Simulation summary

[HSE12s] NiMg2Si(10-10) (P6_3/mmc), 3.5 Å thick film (remark: doubtful): workfunction = 2.6 eV
[PBEsol] CuTi3(110) (P4/mmm), 4.0 Å thick film: workfunction = 4.1 eV
[PBEsol] Cu2BaP4(010) (Fddd), 12.6 Å thick film: workfunction = 3.7 eV
[BEEF-vdW] GaRh3(111) (Pm-3m), 13.1 Å thick film: workfunction = 5.1 eV
[HSE06] NiPt5(10-10) (P-62m), 16.3 Å thick film (remark: doubtful: the cells may be in different spin or electronic states, so their differences needn't come from the stated change): workfunction = 5.1 eV
[LDA] BaIn2Ir4Sn4 (I-42m), (001) surface, 9.6 Å film: workfunction = 4.4 eV
[HSEsol] AlGa2Pd2, (10-10)-cut slab, slab thickness of about 11 Å, indexed in the ordered cell, Ga atoms nearest the surface replaced with Tl: workfunction = 4.2 eV
[HSE06] Ag7Au3(110) (C2/m), 7.8 Å thick film: workfunction = 4.1 eV
[r²SCAN+SOC] Nb2CN(11-20) (P3m1), 4.6 Å thick film: workfunction = 3.8 eV
[HSE06] MnIr5, (010) film, about 11 Å thick, with Pt for the outermost Ir: workfunction = 5.3 eV
[r²SCAN] AlRh2Ti(100) (I4/mmm), 8.2 Å thick film: workfunction = 4.4 eV
[PBEsol] ordered Hf0.8Ti0.2C(100) (I4/m), 14.4 Å thick film: workfunction = 3.7 eV